Computed values

formula  space group  case  theory  remark  result
loss of one H atom from adsorbed CH3CH2I to the Mo(110) surface, leaving CH3CHI* and H*, at a chlorine precoverage of 8.9 atoms per nm²  -  lateral cell area: 1.12 nm²  harmonic transition-state theory on rev-vdW-DF2  this method missed its lab check on clean surfaces' barriers; the layer rearranges into a higher form than its reference, and a lower one may exist  log10(k_f/s⁻¹) at 200 °C -6.8; log10(k_f/s⁻¹) at 300 °C -3.5; log10(k_f/s⁻¹) at 400 °C -1.2; log10 of the reverse rate constant in s⁻¹ at 300 °C, per site at unit coverages 9.4; base-10 logarithm of the reaction probability per incident gas molecule at 300 °C, if not blocked by the layer -17.3
Ta4N3  I4/mmm, tetragonal  tungsten-for-tantalum substitution, rocksalt superstructure with ordered vacancies, minimum over the inequivalent sites  PBEsol on r²SCAN geometries  not checked against measurements  dissolution energy of W with elemental bulk W and Ta as reference states 1.35 eV
antiferroelectric PZO  -  ruthenium-for-zirconium substitution  hybrid DFT (HSE06)  a further charge may be stable  lower limit of the stable charge states -4 e
ferroelectric orthorhombic (Pca2_1) Hf0.5Zr0.5O2(111) sandwiched between short-circuited Ir(111) electrodes  -  6 cation planes thick, ordered alloy, fcc Ir strained to fit the film, abrupt single-domain model, polarization counted from cubic fluorite, with 1 O added for each outermost cation at its top interface, polarized toward the top interface  PBEsol with a finer k-mesh on r²SCAN+rVV10 geometries  not checked against measurements; includes any change in the interface's reconstruction  ΔE vs. stoichiometric interface (ref. O2, 0 K, no correction) -1.73 eV per O added
polar orthorhombic (Pca21) Hf0.75Zr0.25O2 with Ti on 6.25% of the cation sites  -  stress-free, one quasi-random Hf23Zr7Ti2O64 cell  DFT (PBEsol)  not checked against measurements  bulk modulus (Voigt–Reuss–Hill average) 203 GPa; Hill shear modulus, G_H 108 GPa
amorphous In-Ga oxide (In:Ga = 1:2)  -  Ga atom (neighbours O at 1.79, 1.81, 1.85 and 1.86 Å; nearest metal Ga at 3.16 Å; 2.74 Å from the defect) at an O vacancy holding one H (charge 0; as H on metal; the missing O was bonded to 3 Ga; nearest metals Ga at 1.6 Å, Ga at 2.2 Å, Ga at 2.6 Å, Ga at 2.8 Å and Ga at 3.1 Å)  DFT (r2SCAN)  not checked against measurements; a learned potential made the glass; this method's Ga and In couplings were 30 to 70% too small in two measured radicals; the isotropic part lacks core polarization; this form is never the stable one in HSE06  isotropic hyperfine parameter for ⁶⁹Ga -22.6 MHz; smallest-magnitude principal value of the ⁶⁹Ga hyperfine tensor -22.1 MHz; intermediate-magnitude ⁶⁹Ga A-tensor principal component -22.3 MHz; largest-magnitude principal value of the ⁶⁹Ga hyperfine tensor -23.5 MHz
a-Al-Sn-Zn-O (Al:Sn:Zn = 1:2:4) containing an H_i defect  -  E_F = E_C, 12 sampled sites capable of trapping electrons  DFT (r2SCAN)  a learned potential made the glass; not checked against measurements  proportion of sites with equilibrium charge state +1 92 %; proportion of sites with equilibrium charge state -1 8 %
monoclinic HfO2  P21/c  In on Hf's site next to In on Hf's site, charge -1, spin 1/2, about C1 symmetry, nucleus: Hf with 7 O at 2.04 to 2.22 Å, 2.12 Å from the atom with the most spin  DD-PBE0 on HSE06 geometries  this charge is never the stable one; the isotropic part lacks core polarization  ¹⁷⁷Hf Fermi contact hyperfine interaction -19.7 MHz; ¹⁷⁷Hf dipolar HFC A_dip (A∥ = A_iso + 2A_dip) -0.73 MHz
reaction of HF2⁻ with Ge(OGeH3)(GeH3)2-GeH3 in water breaking the Ge-Ge bond (cluster model of Ge under native GeOx)  -  reactants plus 3 explicit H2O, etchant conc. 1 M, direct non-adduct route  ωB97M-V/C-PCM//B3LYP-D4  this method missed its lab check; ωB97M-V's barriers for Ge and SiGe are far above those from measured etch rates  Gibbs energy of activation at 25 °C taken as the largest increase from the reactants or any preceding minimum 138.3 kJ/mol; lg(k/s⁻¹) per bond from Eyring theory at 25 °C and c(etchant) = 1 mol/L -11.4
product complex of the gas-phase protolysis YCp3 + HCOOH → Y(HCOO)Cp2 + CpH  -  singlet state  ωB97X-D3(BJ)  -  r(H–C) for the bond made in the reaction 1.10 angstrom; Mayer bond order (MBO) of the H–C bond created during the reaction 0.90
antiferrodistortive STO  -  technetium-for-titanium substitution, charge +1, spin 1, about C1 symmetry, nucleus: O with 2 Ti at 1.87 to 2.04 Å and 2 Sr at 2.73 Å, 4.37 Å from the atom with the most spin, mean of 2 alike  hybrid DFT (HSE06)  some of the distortion may be the host's own  smallest-magnitude principal value of the ¹⁷O hyperfine tensor 0.03 MHz; principal component of A(¹⁷O) with the second-largest magnitude 0.04 MHz; oxygen-17 hyperfine interaction tensor eigenvalue farthest from zero -1.66 MHz; A_iso^core(¹⁷O) 0.37 MHz
amorphous InGaZnO4 surface with 6.9 OH groups per nm²  -  band of the O-H stretch of OH bonded to Ga and In (one mode per cell) at the reacting site before the step O-H* + TiCl4 → O-TiCl3* + HCl, A_cell = 1.2 nm²  DFT (PBEsol)  one small patch, and a learned potential made the glass  average length of the bonds undergoing the stretching vibration 0.975 angstrom
HfSiO4 glass  -  reaction Si-O + HCl → Si-Cl + H-O of one molecule with one Si-O bond, at one typical 1.65 Å bond of the attacked SiO4 unit, leaving O shared by 1 Si and 2 Hf, its other bonds at 95° and 127° to this one  r²SCAN+rVV10  this method missed its lab check on reaction energies; a learned potential made the glass; other bonds change too; the search is unsure in glasses with a metal; the molecule splits at another bond first  product-state energy with the free molecule plus empty glass as the zero of energy (negative = more stable) 1.06 eV
bare Ir(111)  -  ordered monolayer of the carboxylic acid C9H18O2 (R-COOH → RCOO* + ½ H2, R = octyl)  optB88-vdW on rev-vdW-DF2 geometries  not checked against measurements; a thicker slab probably binds a little more strongly; a small difference, which magnifies errors  incremental reaction energy per added molecule (3.93 → 4.49 nm⁻², negative if exothermic) -1.6 eV; incremental reaction energy per added molecule (4.49 → 5.24 nm⁻², negative if exothermic) -1.7 eV
CHCHCC on Al/Ru-terminated RuAl(110)  -  -  rev-vdW-DF2  -  nearest surface Ru distance from adsorbate C 1.90 angstrom; nearest surface Al distance from adsorbate C 2.18 angstrom; d_max(C-C) within the adsorbate 1.44 angstrom; longest intra-adsorbate C-H bond length 1.11 angstrom
near-interface O vacancy complexed with 2 H atoms at o-Hf0.5Zr0.5O2(100)/a-SiO2  -  5.9 Å deep in the o-phase Hf0.5Zr0.5O2, relative to interface 1  HISS  one site in one model; the passivant doesn't stay bonded at the defect; the same calculation in HSE06 missed its lab check  (+4/+2) charge transition level above the VBM of orthorhombic Hf0.5Zr0.5O2 3.03 eV